Computed values

r²SCAN run on Ca₂Cu₃Zn₈Al₆ in P1̄, (111)-oriented surface finished: specific surface energy = 1.10 J m-2
r²SCAN run on Lu₄GeAs₃ in Pm3̄m, (100)-oriented surface finished: specific surface energy = 0.85 J m-2
r²SCAN run on NaAlSi₆O(CN₂)₄N₆ in P2₁, (100)-oriented surface finished: specific surface energy = 1.37 J m-2
r2SCAN+rVV10 run on LuS₂ in P2₁/c, (110)-oriented surface finished: specific surface energy = 0.82 J m-2
r2SCAN+rVV10 run on K2HgZn2GeTe6 in C2/c, (110) surface finished: specific surface energy = 0.32 J m-2
r2SCAN+rVV10 run on MgZnSb₄ in F222, (100)-oriented surface finished: specific surface energy = 0.51 J m-2
r²SCAN run on Zr₆ReOs₂ in I4/mcm, (102)-oriented surface finished: specific surface energy = 2.06 J m-2
r²SCAN run on perovskite CdSnO₃, (120)-oriented surface finished: specific surface energy = 1.42 J m-2
r²SCAN run on ZnSc₉N₁₀ in R3m, (0001)-oriented surface finished: specific surface energy = 2.09 J m-2
r²SCAN run on Ta5Ga3C in P63/mcm, (10-10) surface finished: specific surface energy = 2.37 J m-2
r²SCAN run on LiCu₂AlS₄ in I4̄, (116)-oriented surface finished: specific surface energy = 0.49 J m-2
r2SCAN+rVV10 run on Ga₃AsS₃ in P6₃mc, (112̄2)-oriented surface (remark: may be polar) finished: specific surface energy = 0.81 J m-2